DFT results

[r2SCAN+rVV10] a 5-atom Zn cluster on α-cristobalite SiO2(101) with 4.9 single silanols per nm², lowest heaped or upright form: d_min(Zn-Zn) in the cluster = 2.47 Å, distance to the nearest surface O atom = 2.19 Å, Q_Bader of the cluster = 0.11 e, Hirshfeld net spin population N↑ − N↓ of the cluster = 0.0 μ_B, E_adh (vs. isolated cluster at its as-adsorbed geometry, positive if bound) = 0.74 eV
[r2SCAN+rVV10] Zn_5 on clean β-Si₃N₄(0001), lowest-energy structure lying parallel to the surface (remark: the surface is metastable, as it has a lower form): d_min(Zn-Zn) in the cluster = 2.53 Å, distance to the nearest surface N atom = 1.92 Å, Q_Bader of the cluster = 1.88 e, Hirshfeld net spin population N↑ − N↓ of the cluster = 0.0 μ_B, E_adh (vs. isolated cluster at its as-adsorbed geometry, positive if bound) = 9.41 eV
[DFT-PBEsol] Ti(0001)-supported Zn3 cluster, lowest-energy structure lying parallel to the surface (remark: the program warned about an electronic state; the slab's magnetism may be an artefact): d_min(Zn-Zn) in the cluster = 2.72 Å, distance to the nearest surface Ti atom = 2.51 Å, Hirshfeld net spin population N↑ − N↓ of the cluster = 0.0 μ_B, E_adh (vs. isolated cluster at its as-adsorbed geometry, positive if bound) = 5.50 eV